{"formula": "Sr₂Ni₃", "case": "(110) thin film, thickness ≈ 9 Å, Ca substituted for the outermost Sr", "xc": "PBEsol", "density of states within about 0.2 eV of the Fermi energy [states/eV per atom]": 0.972}
{"formula": "CrAl₁₂", "case": "(001) thin film, approximately 8 Å thick", "xc": "r2SCAN", "remark": "doubtful", "density of states within about 0.2 eV of the Fermi energy [states/eV per atom]": 0.369}